First-principles data

Q: What does vdW-DF-cx give for CsSrCO3F (space group P-6m2, No. 187) (remark: doubtful: it includes the strain energy of another functional's geometry)?
A: The formation energy is -2.62 eV/atom.